First-principles data

We ran MACE-MPA-0 (machine-learned potential) on BiSnSrBaO6 [F-43m] (remark: doubtful: the cell and its end members may not have kept one structure) and found that its mixing energy relative to Ba2SnBiO6 and Sr2SnBiO6 in the Fm-3m structure is 2.077 meV per atom.